* Si3C (space group P-4m2), biaxially strained by +1.6% in the (001) plane: PBEsol (remark: doubtful) e-ph resistivity at 300 K (I ∥ ab) 44.82 μΩ·cm, e-ph resistivity at 300 K (I ∥ c) 83.99 μΩ·cm, EPC constant λ 0.135, electronic MFP λ_e (T = 300 K) 16.57 nm
* CaMg5P4 (space group P-3m1), biaxially strained by +2.4% in the (0001) plane: DD-r2SCANH calculated lowest direct band-gap energy E_dir 2.891 eV
* CuTe (space group P42/mnm): r2SCAN calculated band gap E_g 0.0 eV
* RuSi (space group P21/c): vdW-DF-cx mean atomic volume 13 Å³/atom
* Ba2SrCaCd (space group P4/mmm): optB86b-vdW calculated band gap E_g 0.0 eV
* BaPbGe2O6 (space group Fm-3m): MACE-MPA-0 (machine-learned potential) G_H 90.47 GPa, Young's modulus (Voigt–Reuss–Hill average) 228.2 GPa, C11 225.9 GPa, C12 125.5 GPa, C44 134.1 GPa, ν_H 0.261
* Zn2Cd3SeS4 (space group Cm): r2SCAN mean atomic volume 24 Å³/atom
* CaPdCu2 (space group R3m): PET-OMat-S (machine-learned potential) lowest zone-centre optic mode frequency (negative when imaginary) 80.22 cm^-1
* Ge2Sn2TeSSe2 (space group Cm): PBEsol average distance from S to its 3 nearest neighbors 2.606 Å, average distance from Te to its 3 nearest neighbors 2.919 Å
* Cu2ZnCl4 (space group I-42m): GFN1-xTB (tight binding) C33 34.82 GPa, C44 9.71 GPa, ν_H 0.352, isotropic aggregate V_P 3.012 km/s, v_t (polycrystal) 1.439 km/s, Debye temperature Θ_D from the average sound velocity 168.2 K
* LaScP (space group I4/mmm): PBEsol mean atomic volume 23 Å³/atom
* FeAu5 (space group Cmmm), using the PdAu5 cell parameters: HSE06 net magnetization 0.6 Bohr magnetons per atom
* Cs2BaCaZnSe4 (space group Cm), biaxially strained by +3% in the (010) plane: r2SCAN a 18.35 Å, b-axis length 4.471 Å, length of lattice vector c 8.895 Å, mass per unit volume 3.977 g/cm3, nearest-neighbor distance averaged over all atoms 2.923 Å, shortest Ca–X distance (X in the first shell) 2.782 Å
* Ti2TaSn (space group Cmcm): r2SCAN density of states within about 0.2 eV of the Fermi energy 0.804 states/eV per atom
* RuNi2Ge3 (space group P4/mmm): SOGGA density of states within about 0.4 eV of the Fermi energy 0.412 states/eV per atom
* CsScO2 (space group P4/nmm): PBEsol hole conductivity effective mass (directional harmonic mean) 2.371 m0, G_H 24.97 GPa, Young's modulus (Voigt–Reuss–Hill average) 63.66 GPa, C11 100.6 GPa, C12 60.74 GPa